DFT results

La3ScN [Pm-3m] was studied in RPBE, where its heat of formation equals -0.51 eV per atom. Within PBEsol, Hf2TiN3 [I4/mmm] is found to have a heat of formation of -1.96 eV per atom. Within PBEsol, CsAu3S2 [P-3m1] is found to have a heat of formation of -0.46 eV per atom. TaSiAs [P4/nmm] was studied in r²SCAN, where its heat of formation equals -0.54 eV per atom. Ag2Au [R-3m] was studied in MACE-MPA-0 (machine-learned potential), where its heat of formation equals -0.03 eV per atom. In experiments on V3Sn (Pm-3n), the formation enthalpy is -66.9 kJ/mol (cubic, 298 K). A15 V3Sn was studied in PBE (remark: doubtful: it includes the strain energy of another functional's geometry), where its heat of formation equals -0.07 eV per atom. Within r²SCAN, Ru2RhAg [P3m1] is found to have a heat of formation of 0.20 eV per atom. Within LDA, TiWN [P3m1] (remark: doubtful: it includes the strain energy of another functional's geometry) is found to have a heat of formation of -1.21 eV per atom. Within PET-OMAD-S (machine-learned potential), Al3P2N [Cmc21] is found to have a heat of formation of -0.78 eV per atom. In experiments on MgSe (NaCl type (B1), Fm-3m), the formation enthalpy is -272 kJ/mol (298 K). wurtzite magnesium selenide [P63mc] was studied in revTPSS, where its heat of formation equals -1.32 eV per atom. Within PBE, Tl2Bi2Te3Se [Cm] is found to have a heat of formation of -0.34 eV per atom. Within PBE, xenotime-type scandium arsenate is found to have a heat of formation of -2.19 eV per atom. Within PBEsol, Al2SbP [R-3m] is found to have a heat of formation of -0.16 eV per atom. RuIrAlCu [P3m1] was studied in PBEsol, where its heat of formation equals -0.07 eV per atom. Within PBEsol, TlInS2 (thallium indium disulfide) [I4/mcm] is found to have a heat of formation of -0.51 eV per atom. WPtSi [F-43m] was studied in PBEsol, where its heat of formation equals 0.27 eV per atom.